crystal, case, theory, remark, initial-state O 1s binding-energy shift (relative to its element's mean in the defect-free film) [eV], initial-state O 1s binding-energy shift (relative to the same atom without the defect) [eV]
"InGaZnO4 (amorphous, quench rate = 270 K/ps)", "O atom (bonded to 2 In and 1 Ga; to 3 In and 1 Ga without the defect; 2.87 Å from the defect) at an O vacancy holding one H (charge +1; as H on metal; the missing O was bonded to 1 In and 3 Zn; nearest metals Zn at 1.9 Å, Zn at 2.3 Å, In at 2.6 Å, Zn at 2.9 Å and Ga at 3.2 Å)", r²SCAN, "not checked against measurements; a learned potential made the glass; includes a lasting rearrangement of the glass; without the cell's charged background, about 0.2 eV higher per unit of positive charge; with the core hole its sign may differ", -0.16, -0.55